Computed values

At the PBEsol level, a neutral native Sb interstitial (Sbᵢ) in hexagonal PdSrSb (P6₃/mmc) (24 atoms per supercell, pure elements as reference) (remark: doubtful) shows a formation enthalpy of 0.77 eV.